Within GGA-PBEsol, RuIrNi₃Al₅ (P4mm, No. 99) ((001) plane strained biaxially by +3%) (remark: doubtful) is found to have an energy difference ΔE with respect to the unstrained lattice of 13.83 meV atom⁻¹. PbO2 (Pnma) (-1.5% biaxial strain in the (010) plane) was studied in GGA-PBEsol, where its energy difference ΔE with respect to the unstrained lattice equals 3.824 meV atom⁻¹ and its average in-plane stress (σxx + σyy)/2 (tensile > 0) equals -2.759 GPa. Within PET-MAD-S 1.6+D3(BJ) (machine-learned potential), antimony selenoiodide (Pnma, No. 62) (under biaxial strain of +2.25% in the (001) plane, other dimensions fixed) is found to have an energy difference ΔE with respect to the unstrained lattice of 4.701 meV atom⁻¹ and an average in-plane stress (σxx + σyy)/2 (tensile > 0) of 0.979 GPa. Within r²SCAN, MgHg₅SeTe₅ (P3m1, No. 156) (-2.25% [11̄00] uniaxial strain) is found to have an energy difference ΔE with respect to the unstrained lattice of 1.893 meV atom⁻¹ and a uniaxial stress σ (positive in tension) of -0.822 GPa. Within MACE-MPA-0 (machine-learned potential), HfCoSi (Pnma, No. 62) (under biaxial strain of +2% in the (010) plane, other dimensions fixed) is found to have an energy difference ΔE with respect to the unstrained lattice of 13.32 meV atom⁻¹ and an average in-plane stress (σxx + σyy)/2 (tensile > 0) of 7.013 GPa. Within SOGGA11, Hg₂Cd₃Se₄Te (Imm2, No. 44) ((100) plane strained biaxially by -1%) is found to have an energy difference ΔE with respect to the unstrained lattice of 1.764 meV atom⁻¹ and an average in-plane stress (σxx + σyy)/2 (tensile > 0) of -0.661 GPa. LaZnHfAs3 (P21/m) (+2.4% uniaxial strain along [001], other dimensions held) was studied in PET-MAD-S 1.6 (machine-learned potential), where its energy difference ΔE with respect to the unstrained lattice equals 4.621 meV atom⁻¹ and its uniaxial stress σ (positive in tension) equals 2.555 GPa. Within MACE-MPA-0 (machine-learned potential), RuAg₂Cu₃ (P3m1, No. 156) ((0001) plane strained biaxially by +2.4%) is found to have an energy difference ΔE with respect to the unstrained lattice of 12.41 meV atom⁻¹ and an average in-plane stress (σxx + σyy)/2 (tensile > 0) of 5.349 GPa. Within r²SCAN, In7PAs4Sb2 (R3m) (+3% biaxial strain in the (10-10) plane) is found to have an energy difference ΔE with respect to the unstrained lattice of 15.77 meV atom⁻¹ and an average in-plane stress (σxx + σyy)/2 (tensile > 0) of 2.788 GPa. Within r²SCAN, CuScSeTe (R3m) (-3% uniaxial strain along [11-20]) is found to have an energy difference ΔE with respect to the unstrained lattice of 3.692 meV atom⁻¹ and a uniaxial stress σ (positive in tension) of -1.427 GPa. Cu₃Ag₃In₂ (R3̄m, No. 166) ((101̄0) plane strained biaxially by +3%) was studied in r²SCAN (remark: doubtful), where its energy difference ΔE with respect to the unstrained lattice equals 6.044 meV atom⁻¹. Within MACE-MPA-0 (machine-learned potential), MgCdZn₂O₄ (R3m, No. 160) (under biaxial strain of +3% in the (112̄0) plane, other dimensions fixed) is found to have an energy difference ΔE with respect to the unstrained lattice of 17.50 meV atom⁻¹ and an average in-plane stress (σxx + σyy)/2 (tensile > 0) of 6.562 GPa. Within MACE-MPA-0 (machine-learned potential), Ba₃SrCu₄O₈ (Cm, No. 8) ((010) plane strained biaxially by +3%) is found to have an energy difference ΔE with respect to the unstrained lattice of 13.88 meV atom⁻¹ and an average in-plane stress (σxx + σyy)/2 (tensile > 0) of 4.232 GPa. cesium lead bromide (Cmcm, No. 63) (-1% [100] uniaxial strain) was studied in GGA-PBEsol, where its energy difference ΔE with respect to the unstrained lattice equals 0.247 meV atom⁻¹ and its uniaxial stress σ (positive in tension) equals -0.207 GPa. α-tungsten trioxide (P4/nmm, No. 129) ([001]–[100] shear strain: +0.75%) was studied in GAM, where its energy difference ΔE with respect to the unstrained lattice equals 0.068 meV atom⁻¹ and its shearing stress (τ) equals 0.311 GPa. Pt₇Pb (Fm3̄m, No. 225) ((110) plane strained biaxially by -1%) was studied in GGA-PBEsol, where its energy difference ΔE with respect to the unstrained lattice equals 2.092 meV atom⁻¹ and its average in-plane stress (σxx + σyy)/2 (tensile > 0) equals -2.143 GPa.